[rev-vdW-DF2] NO adsorbed on Ru(0001) precovered with p-cymene at 0.6 molecules per nm², 1.59 nm² cell, cymene: p-cymene: net Bader charge of the adsorbate = -0.73 e, work-function difference between the surface with and without the adsorbate = 0.19 eV, largest harmonic frequency of the adsorbed species = 1354 cm⁻¹
[rev-vdW-DF2] Al(CH3)3 adsorbed on Al-terminated γ-TiAl(110) precovered with 6.6 I per nm², 1.37 nm² cell (remark: the surface itself rearranges; may include a further rebuilding of the surface): net Bader charge of the adsorbate = -0.05 e, work-function difference between the surface with and without the adsorbate = 0.23 eV, largest harmonic frequency of the adsorbed species = 3005 cm⁻¹
[rev-vdW-DF2] Si2Cl6 adsorbed on Si-terminated NbSi2(10-12) precovered with 13.7 Si per nm², 1.53 nm² cell (remark: the layer has a lower arrangement that the search missed): net Bader charge of the adsorbate = -0.07 e, work-function difference between the surface with and without the adsorbate = -0.09 eV, largest harmonic frequency of the adsorbed species = 587 cm⁻¹
[rev-vdW-DF2] atomic hydrogen adsorbed on the Si-terminated (110) surface of Mo₃Si with 14.8 preadsorbed oxygen atoms per nm², 1.35 nm² cell (remark: the surface itself rearranges; the layer rearranges into a higher form than its reference, and a lower one may exist; the layer has a lower arrangement that the search missed): net Bader charge of the adsorbate = -0.62 e, work-function difference between the surface with and without the adsorbate = -0.34 eV, largest harmonic frequency of the adsorbed species = 2239 cm⁻¹
[rev-vdW-DF2] W(CO)3 adsorbed on W(110): net Bader charge of the adsorbate = -2.75 e, adsorption-induced work function change at a coverage of one adsorbate per 1.14 nm² = 0.08 eV, largest harmonic frequency of the adsorbed species = 1287 cm⁻¹
[r2SCAN+rVV10] CO2 adsorbed on hydroxylated bixbyite In2O3(111), with 3.4 bridging OH per nm², coverage 0.56 per nm², intact (remark: a bond of the surface opens): net Bader charge of the adsorbate = -0.25 e, change in vacuum level on adsorption = 0.26 eV
[rev-vdW-DF2] Mo(HI)NI adsorbed on the Mo/N-terminated (001) surface of β-Mo₂N (remark: some starts fell apart, so it may be short-lived): net Bader charge of the adsorbate = -0.80 e, adsorption-induced work function change at a coverage of one adsorbate per 1.08 nm² = -0.17 eV, largest harmonic frequency of the adsorbed species = 1926 cm⁻¹
[rev-vdW-DF2] CH₃(ads) on Si-terminated t-MoSi₂(112) (F precoverage = 16.9 nm⁻²), 1.24 nm² cell (remark: the surface itself rearranges; the layer rearranges into a higher form than its reference, and a lower one may exist; the layer has a lower arrangement that the search missed; may include a further rebuilding of the surface): net Bader charge of the adsorbate = -0.52 e, work-function difference between the surface with and without the adsorbate = -0.24 eV, largest harmonic frequency of the adsorbed species = 3077 cm⁻¹